Calculated properties

compound	symmetry	case	functional	remark	result
indium arsenide (InAs)	-	B$_{As}$ defect, under the most favourable growth conditions for the dopant, Δμ_B = -0.12 eV and Δμ_As = -0.72 eV relative to the elemental phases	r2SCAN+rVV10 with HSE06 band edges	not checked against measurements	formation energy at the VBM for charge state 0 3.07 eV; formation energy at the VBM for charge state -1 3.17 eV; formation energy at the VBM for charge state -2 3.47 eV; formation energy for E$_{F}$ in the middle of the band gap 2.96 eV
the reaction cyclo[CH2CH2CH2CH2CH]* → cyclo[CH2CH2CH2CHCH]* + H* on Ru(10-15)	-	-	harmonic transition-state theory on optB88-vdW//rev-vdW-DF2	the same calculation in rev-vdW-DF2 missed its lab check on barriers	log10 of the forward rate constant in s⁻¹ at 200 °C 12.7; log10 of the forward rate constant in s⁻¹ at 300 °C 12.8; log10 of the forward rate constant in s⁻¹ at 400 °C 12.8; lg(k$_{rev}$/s⁻¹) at 300 °C, site-normalised, unit coverages 7.4
single Ru adatom on a coherently strained Ta bilayer on a substrate of Mo(110)	-	-	DFT-PBEsol	not checked against measurements; the added element's arrangement is assumed	E$_{d}$ (hopping, easiest direction) 0.624 eV
AsB	F$\bar{4}$3m	under [110] uniaxial tensile stress	RPBE	-	true stress σ at a tensile strain of 30% 28.5 GPa